* clean Cu(111) single-crystal surface, ordered monolayer of the thiol C7H8S (R-SH → RS* + ½ H2, R = benzyl): rev-vdW-DF2 (remark: this kind of calculation missed its lab check; without the metal adatoms that real thiolates bind) molecular areal density of lowest energy per molecule (candidates 3.64, 4.55 and 5.21) 4.55 molecules/nm²
* clean (0001) facet of α-phase Al2O3, ordered monolayer of the amine C18H39N (R-NH2 → RNH2*, R = octadecyl): r2SCAN+rVV10 on rev-vdW-DF2 geometries (remark: this kind of calculation missed its lab check) molecular areal density of lowest energy per molecule (candidates 2.56, 3.41 and 5.11) 2.56 molecules/nm²